DFT results

amorphous Co71B29 by r2SCAN (remark: a learned potential made the glass) → density 8.129 g/cm³, mean coordination 11.945, mean bond length 2.353 Å, formation energy -0.004 eV/atom
amorphous B38H24N38 (density 3.210 g/cm³) by r2SCAN+rVV10 (remark: a learned potential made the glass; the glass is under strong stress) → harmonic heat capacity (100 K) 0.0691 J/(g K), harmonic heat capacity (150 K) 0.197 J/(g K), harmonic heat capacity (200 K) 0.366 J/(g K), harmonic heat capacity (250 K) 0.555 J/(g K), harmonic heat capacity (300 K) 0.747 J/(g K), harmonic heat capacity (400 K) 1.10 J/(g K)
amorphous Zn60Ga20W20 oxide by r2SCAN+rVV10 (remark: a learned potential made the glass; this method failed its lab check; its conductivities tend to be low) → Allen-Feldman thermal conductivity (600 K) 0.751 W/(m K)
amorphous Ge23Se42Te35 by r2SCAN+rVV10 (remark: a learned potential made the glass; this method failed its lab check; its conductivities tend to be low) → Allen-Feldman thermal conductivity (600 K) 0.123 W/(m K)
amorphous Al61La27Nb12 oxide by r2SCAN+rVV10 (remark: a learned potential made the glass) → mean Born charge (Al) 2.81 e, mean Born charge (La) 4.05 e, mean Born charge (Nb) 5.23 e, mean Born charge (O) -2.12 e
amorphous Sb8Se92 by r2SCAN+rVV10 (remark: a learned potential made the glass; this method failed its lab check; its conductivities tend to be low) → Allen-Feldman thermal conductivity at 300 K 0.130 W/(m K), thermal diffusivity at 300 K 0.102 mm²/s
amorphous Sb22Ge8S70 by r2SCAN+rVV10 (remark: a learned potential made the glass) → harmonic heat capacity (100 K) 0.257 J/(g K), harmonic heat capacity (150 K) 0.327 J/(g K), harmonic heat capacity (200 K) 0.368 J/(g K), harmonic heat capacity (250 K) 0.394 J/(g K), harmonic heat capacity (300 K) 0.409 J/(g K), harmonic heat capacity (400 K) 0.427 J/(g K)
amorphous Zr67W28Al5 by r2SCAN (remark: a learned potential made the glass; some cells are partly ordered; this method failed its lab check) → total thermal conductivity (100 K) 2.08 W/(m K), total thermal conductivity (150 K) 2.97 W/(m K), total thermal conductivity (200 K) 3.84 W/(m K), total thermal conductivity (250 K) 4.71 W/(m K), total thermal conductivity (400 K) 7.30 W/(m K), total thermal conductivity (500 K) 9.04 W/(m K)